First-principles data

When GaInFeMn in Pmmm (-2% (010) biaxial strain) is calculated with LAK, the net spin moment is 1.5 μB/atom.

We ran AM05 on MnNi3Ga2 in P-3m1 (+1.5% biaxial strain in the (0001) plane, other dimensions held) and found that its net spin moment is 0.7 μB/atom.